Calculated properties

Q: What does DFT-HSE06 give for ordered In<sub>0.75</sub>Ga<sub>0.25</sub>As<sub>0.75</sub>P<sub>0.25</sub> in Pmm2, #25?
A: The highest zone-centre vibration of the computed cell is 323.6 cm⁻¹ and the energy of mixing from In3GaP4 and In3GaAs4 in the Pmm2 structure is 7.866 meV/atom.